compound  case  theory  remark  result
Σ21 (541)[-111] symmetric tilt grain boundary in bcc W  -  r²SCAN  -  shortest tungsten-tungsten distance 2.49 Å
atomic H adsorbed on Al/Sc-terminated Al3Sc(111) precovered with 10.3 H per nm²  1.16 nm² cell  rev-vdW-DF2  this method missed its lab check on clean surfaces  formation energy referenced to gas-phase H2 -0.10 eV; shift in adsorption energy vs. the clean surface (positive if weaker) 0.33 eV
InGaZnO4 (amorphous, low density, 5.53 g/cm³)  O atom (bonded to 3 Ga; 2.58 Å from the defect) at an O vacancy (charge +2; the missing O was bonded to 1 Ga and 3 Zn; nearest metals Ga at 2.3 Å, Zn at 2.6 Å, Zn at 3.1 Å, Zn at 3.5 Å and Ga at 3.6 Å)  LAK on r2SCAN geometries  such values missed their lab check; a learned potential made the glass  ¹⁷O quadrupolar coupling constant C_Q 4.98 MHz
interstitial H near the interface of Si4O5N2 on Si(001)  5.5 Å into the Si from interface 1, bonded to 2 Si at charge +1, bonded to 1 Si at charge -1  HSE06  one site in one model; a metastable level; its depth differs with its charge; this method missed its lab check  E_t − E_v (0/-1), Si 0.76 eV; trap depth below the Si conduction band, 0/-1 transition 0.36 eV; thermodynamic charge-state transition energy (0/-1) measured from the valence band top of amorphous Si4O5N2 3.27 eV; trap depth below the conduction band of amorphous Si4O5N2, 0/-1 transition 2.73 eV
gas-phase ion-pair formation e⁻ + IrCp(cod) → IrCp⁻ + cod⁺ + e⁻  cod: 1,5-cyclooctadiene  r2SCAN-D4//ωB97X-D3(BJ)  not checked against measurements  reaction threshold energy from thermochemistry at 0 K 12.31 eV
180° DW on (11-20) in wurtzite-type Al0.833Lu0.167N  armchair inversion domain boundary, single random configuration of 240 sites  PBEsol on r2SCAN+rVV10 geometries  not checked against measurements  areal energy density of the domain wall 253 mJ/m²
carbon-depositing step CNH* → NH* + C* on the (10-11) face of ruthenium  -  harmonic transition-state theory on rev-vdW-DF2  this method missed its lab check on barriers  log10 of the forward rate coefficient in s⁻¹ at 200 °C 4.4; log10 of the forward rate coefficient in s⁻¹ at 300 °C 5.9; log10 of the forward rate coefficient in s⁻¹ at 400 °C 6.9; base-10 logarithm of the per-site reverse rate constant in s⁻¹ at 300 °C and unit coverages -4.6
gaseous InCl2(NHtBu)  name: (tert-butylamido)dichloroindium  PBE0-D3(BJ)//ωB97X-D3(BJ)  not checked against measurements; the ion is at best metastable  adiabatic ionisation energy 8.18 eV